{"formula": "CdI2-type platinum(IV) selenide", "case": "ultrathin sheet, number of layers: 1", "xc": "PBE", "VBM depth below vacuum [eV]": 5.6}
{"formula": "monoclinic FeCo2Se4", "sg": "C2/m, No. 12", "case": "(001) slab, 16.1 Å thin film", "xc": "PET-OMat-S (machine-learned potential)", "surface energy per unit area [J/m²]": 0.9}